DFT results

At the r2SCAN+rVV10 level, GaAl4P2As3 in Imm2, No. 44 (remark: doubtful) shows a mean electron effective mass of 0.37 electron masses.